Computed values

compound	functional	result
CdSe/Hg0.5Zn0.5Te on ZnTe(001)	HSE06 with spin–orbit coupling	Ec(Hg0.5Zn0.5Te) - Ec(CdSe) 0.373 eV; Ev(CdSe) - Ev(Hg0.5Zn0.5Te) -1.10 eV; computed energy gap of CdSe 1.38 eV; computed energy gap of Hg0.5Zn0.5Te 0.650 eV
Al0.0625Ga0.9375As0.8125Sb0.1875/Al0.75Ga0.25As, coherently strained to (001)-oriented In0.5625Al0.4375P	HSE06 with spin–orbit coupling	Ec(Al0.75Ga0.25As) - Ec(Al0.0625Ga0.9375As0.8125Sb0.1875) 0.223 eV; Ev(Al0.0625Ga0.9375As0.8125Sb0.1875) - Ev(Al0.75Ga0.25As) 0.622 eV; computed energy gap of Al0.0625Ga0.9375As0.8125Sb0.1875 1.07 eV; computed energy gap of Al0.75Ga0.25As 1.92 eV
Al0.125Ga0.875As/In0.1875Ga0.8125As on GaAs(001)	HSE06 with spin–orbit coupling	Ec(In0.1875Ga0.8125As) - Ec(Al0.125Ga0.875As) -0.255 eV; Ev(Al0.125Ga0.875As) - Ev(In0.1875Ga0.8125As) -0.149 eV; computed energy gap of Al0.125Ga0.875As 1.44 eV; computed energy gap of In0.1875Ga0.8125As 1.03 eV
Al0.6875Ga0.3125P/AlP on GaP(110)	HSE06 with spin–orbit coupling	Ec(AlP) - Ec(Al0.6875Ga0.3125P) -0.186 eV; Ev(Al0.6875Ga0.3125P) - Ev(AlP) 0.185 eV; computed energy gap of Al0.6875Ga0.3125P 2.19 eV; computed energy gap of AlP 2.19 eV
Zn0.6875Mg0.3125Se0.5625Te0.4375/ZnSe0.0625Te0.9375 on ZnSe0.375Te0.625(001)	HSE06 with spin–orbit coupling	Ec(ZnSe0.0625Te0.9375) - Ec(Zn0.6875Mg0.3125Se0.5625Te0.4375) 0.484 eV; Ev(Zn0.6875Mg0.3125Se0.5625Te0.4375) - Ev(ZnSe0.0625Te0.9375) -0.623 eV; computed energy gap of Zn0.6875Mg0.3125Se0.5625Te0.4375 2.09 eV; computed energy gap of ZnSe0.0625Te0.9375 1.95 eV
Ge/Ge0.96875Sn0.03125, coherently strained to (001)-oriented Ge	HSE06 with spin–orbit coupling	Ec(Ge0.96875Sn0.03125) - Ec(Ge) -0.0348 eV; Ev(Ge) - Ev(Ge0.96875Sn0.03125) -0.0669 eV; computed energy gap of Ge 0.716 eV; computed energy gap of Ge0.96875Sn0.03125 0.614 eV
In0.625Ga0.375As/InP, coherently strained to (001)-oriented In0.8125Ga0.1875As	HSE06 with spin–orbit coupling	Ec(InP) - Ec(In0.625Ga0.375As) 0.412 eV; Ev(In0.625Ga0.375As) - Ev(InP) 0.373 eV; computed energy gap of In0.625Ga0.375As 0.377 eV; computed energy gap of InP 1.16 eV
In0.8125Ga0.1875P/In0.6875Al0.3125As0.5P0.5, coherently strained to (001)-oriented In0.625Al0.375As	HSE06 with spin–orbit coupling	Ec(In0.6875Al0.3125As0.5P0.5) - Ec(In0.8125Ga0.1875P) 0.128 eV; Ev(In0.8125Ga0.1875P) - Ev(In0.6875Al0.3125As0.5P0.5) -0.0263 eV; computed energy gap of In0.8125Ga0.1875P 1.28 eV; computed energy gap of In0.6875Al0.3125As0.5P0.5 1.38 eV
Cd0.4375Mg0.5625S0.4375Se0.5625/Hg0.625Mg0.375S0.9375Te0.0625, coherently strained to (001)-oriented InP	HSE06 with spin–orbit coupling	Ec(Hg0.625Mg0.375S0.9375Te0.0625) - Ec(Cd0.4375Mg0.5625S0.4375Se0.5625) -0.977 eV; Ev(Cd0.4375Mg0.5625S0.4375Se0.5625) - Ev(Hg0.625Mg0.375S0.9375Te0.0625) -0.362 eV; computed energy gap of Cd0.4375Mg0.5625S0.4375Se0.5625 2.73 eV; computed energy gap of Hg0.625Mg0.375S0.9375Te0.0625 1.40 eV
Hg0.6875Mg0.3125S0.5Te0.5/MgSe0.375Te0.625, coherently strained to (001)-oriented Zn0.25Mg0.75Te	HSE06 with spin–orbit coupling	Ec(MgSe0.375Te0.625) - Ec(Hg0.6875Mg0.3125S0.5Te0.5) 1.70 eV; Ev(Hg0.6875Mg0.3125S0.5Te0.5) - Ev(MgSe0.375Te0.625) 0.440 eV; computed energy gap of Hg0.6875Mg0.3125S0.5Te0.5 0.645 eV; computed energy gap of MgSe0.375Te0.625 2.79 eV
Ge/Si0.09375Ge0.90625, coherently strained to (110)-oriented Ge	HSE06 with spin–orbit coupling	Ec(Si0.09375Ge0.90625) - Ec(Ge) -0.0364 eV; Ev(Ge) - Ev(Si0.09375Ge0.90625) 0.0692 eV; computed energy gap of Ge 0.716 eV; computed energy gap of Si0.09375Ge0.90625 0.749 eV
ZnTe/Zn0.4375Mg0.5625Se, coherently strained to (110)-oriented ZnSe0.1875Te0.8125	HSE06 with spin–orbit coupling	Ec(Zn0.4375Mg0.5625Se) - Ec(ZnTe) -0.802 eV; Ev(ZnTe) - Ev(Zn0.4375Mg0.5625Se) 1.30 eV; computed energy gap of ZnTe 2.02 eV; computed energy gap of Zn0.4375Mg0.5625Se 2.52 eV
In0.6875Al0.3125As/In0.9375Al0.0625As0.1875P0.8125, coherently strained to (001)-oriented InP	HSE06 with spin–orbit coupling	Ec(In0.9375Al0.0625As0.1875P0.8125) - Ec(In0.6875Al0.3125As) 0.0346 eV; Ev(In0.6875Al0.3125As) - Ev(In0.9375Al0.0625As0.1875P0.8125) 0.268 eV; computed energy gap of In0.6875Al0.3125As 1.00 eV; computed energy gap of In0.9375Al0.0625As0.1875P0.8125 1.31 eV
Si0.5625Ge0.4375/Si0.25Ge0.75 on Si(001)	HSE06 with spin–orbit coupling	Ec(Si0.25Ge0.75) - Ec(Si0.5625Ge0.4375) 0.125 eV; Ev(Si0.5625Ge0.4375) - Ev(Si0.25Ge0.75) -0.333 eV; computed energy gap of Si0.5625Ge0.4375 0.816 eV; computed energy gap of Si0.25Ge0.75 0.608 eV
InAs/Al0.6875Ga0.3125Sb, coherently strained to (110)-oriented InAs	HSE06 with spin–orbit coupling	Ec(Al0.6875Ga0.3125Sb) - Ec(InAs) 1.36 eV; Ev(InAs) - Ev(Al0.6875Ga0.3125Sb) -0.387 eV; computed energy gap of InAs 0.300 eV; computed energy gap of Al0.6875Ga0.3125Sb 1.27 eV
β-Al1.5In0.5O3/β-Al0.75Ga1.25O3 on β-Ga2O3(010)	a dielectric-dependent hybrid with spin–orbit coupling	Ec(β-Al0.75Ga1.25O3) - Ec(β-Al1.5In0.5O3) -0.0424 eV; computed energy gap of β-Al1.5In0.5O3 6.08 eV; computed energy gap of β-Al0.75Ga1.25O3 5.78 eV